Calculations on Co2 Ga3 La3(0 1 0) in C2/m, monoclinic (film thickness 4.4 Å) with PBEsol+DMFT yield a highest long-lived on-site d-electron moment in the paramagnetic (PM) phase of 0.059 μB, a maximum short-time (τ = 0) d-shell moment of 1.376 μB and a mass enhancement m*/m of 1.084.
With PBEsol+DMFT, we obtain for antimony-site bismuth in ordered MnAs$_{0.5}$Sb$_{0.5}$ in P$\bar{6}$m2, hexagonal (11.1% Bi substitution) a highest long-lived on-site d-electron moment in the paramagnetic (PM) phase of 2.745 μB and a maximum short-time (τ = 0) d-shell moment of 3.074 μB.
Calculations on titanium-site molybdenum in Co7 Ge6 Ti4 in Im$\bar{3}$m, cubic (site fraction 1/8) with PBEsol+DMFT yield a highest long-lived on-site d-electron moment in the paramagnetic (PM) phase of 0.437 μB and a maximum short-time (τ = 0) d-shell moment of 1.829 μB.
Calculations on Co2 Ge2 Pd1 in P4/mbm, tetragonal with PBEsol+DMFT yield a highest long-lived on-site d-electron moment in the paramagnetic (PM) phase of 0.164 μB, a maximum short-time (τ = 0) d-shell moment of 1.371 μB and a mass enhancement m*/m of 1.365.
Calculations on zirconium-site hafnium in Ir2 Ni1 Zr1 in P4/mmm, tetragonal (25% Hf substitution) with PBEsol+DMFT yield a highest long-lived on-site d-electron moment in the paramagnetic (PM) phase of 0.134 μB and a maximum short-time (τ = 0) d-shell moment of 1.064 μB.
With PBEsol+DMFT, we obtain for BaLaNi2As2 in P-3m1 a highest long-lived on-site d-electron moment in the paramagnetic (PM) phase of 0.102 μB, a maximum short-time (τ = 0) d-shell moment of 0.969 μB and a mass enhancement m*/m of 1.364.
Calculations on nickel-site silver (site 2 of 2) in Co3 Ni4 in I4/mmm, tetragonal (12.5% Ag substitution) with PBEsol+DMFT yield a highest long-lived on-site d-electron moment in the paramagnetic (PM) phase of 1.313 μB and a maximum short-time (τ = 0) d-shell moment of 1.760 μB.
With PBEsol+DMFT, we obtain for Ti substituting for Sn in Sc3SnO in C2/m (1 in 6) a highest long-lived on-site d-electron moment in the paramagnetic (PM) phase of 0.441 μB and a maximum short-time (τ = 0) d-shell moment of 1.705 μB.
Calculations on a neutral vacancy on the tin sublattice in Ni1 Sn2 in Fm$\bar{3}$m, cubic (supercell of 24 atoms) with PBEsol+DMFT yield a highest long-lived on-site d-electron moment in the paramagnetic (PM) phase of 0.038 μB and a maximum short-time (τ = 0) d-shell moment of 0.962 μB.
Calculations on germanium-site rhodium in Ga1 Ge1 Mn1 in P4/nmm, tetragonal (site fraction 1/8) with PBEsol+DMFT yield a highest long-lived on-site d-electron moment in the paramagnetic (PM) phase of 2.772 μB and a maximum short-time (τ = 0) d-shell moment of 3.141 μB.
Calculations on Fe1 Sb1 Zr1(11$\bar{2}$0) in P6$_{3}$mc, hexagonal (film thickness 8.6 Å) with PBEsol+DMFT yield a highest long-lived on-site d-electron moment in the paramagnetic (PM) phase of 2.118 μB and a maximum short-time (τ = 0) d-shell moment of 2.456 μB.
Calculations on a neutral Fe vacancy in Fe2IrCo5 in I4/mmm (32-atom cell) with PBEsol+DMFT yield a highest long-lived on-site d-electron moment in the paramagnetic (PM) phase of 2.470 μB and a maximum short-time (τ = 0) d-shell moment of 2.725 μB.
With PBEsol+DMFT, we obtain for Al2 Co3 Ti5(1 1 0) in P4/mmm, tetragonal (film thickness 4.0 Å) a highest long-lived on-site d-electron moment in the paramagnetic (PM) phase of 0.667 μB, a maximum short-time (τ = 0) d-shell moment of 1.742 μB and a mass enhancement m*/m of 1.420.
With PBEsol+DMFT, we obtain for Ba1 K2 Mn1 O8 V2 in P$\bar{3}$m1, trigonal a highest long-lived on-site d-electron moment in the paramagnetic (PM) phase of 4.799 μB and a maximum short-time (τ = 0) d-shell moment of 4.821 μB.
Calculations on Cr4 S8 Sn1 in F$\bar{4}$3m, cubic with PBEsol+DMFT yield a highest long-lived on-site d-electron moment in the paramagnetic (PM) phase of 3.066 μB and a maximum short-time (τ = 0) d-shell moment of 3.300 μB.
Calculations on Cr1 Mo3(1 1 0) in P4/mmm, tetragonal (film thickness 4.3 Å) with PBEsol+DMFT yield a highest long-lived on-site d-electron moment in the paramagnetic (PM) phase of 0.387 μB, a maximum short-time (τ = 0) d-shell moment of 2.073 μB and a mass enhancement m*/m of 1.222.